CoTa<sub>2</sub> (I4/mcm); PBEsol; DOS within ~0.4 eV of E<sub>F</sub> 0.916 states/eV per atom; largest normal-mode wavenumber at the simulation cell's Brillouin-zone center 331.7 cm⁻¹
RuPdSrGe<sub>2</sub> (F222); optB86b-vdW; DOS within ~0.4 eV of E<sub>F</sub> 0.424 states/eV per atom
Rh<sub>5</sub>WMo<sub>2</sub> (Amm2); rev-vdW-DF2; DOS within ~0.4 eV of E<sub>F</sub> 0.791 states/eV per atom
Cu<sub>2</sub>CdO<sub>3</sub> (Pmmn); HSE06; DOS within ~0.4 eV of E<sub>F</sub> 0.204 states/eV per atom